Calculated properties

Crystal; Space group; Theory; E_form [eV per atom]
ScY2LaO; P4/mmm; r2SCAN; -1.21
Ti3Zn2Ga; Cmmm; r2SCAN; -0.37
AuBa3Si2; P2_1/c; r2SCAN; -0.53
NpInPb2Br8; P2/m; r2SCAN+U; -1.28